DFT results

crystal & symmetry & method & remark & excess enthalpy over a mechanical mixture of C2/m Ti$_3$VO$_8$ and C2/m Hf$_3$VO$_8$ [meV/atom] \\
\hline
HfTi2VO8 & P-1 & r2SCAN meta-GGA & doubtful: it includes the strain energy of another functional's geometry & 8.080 \\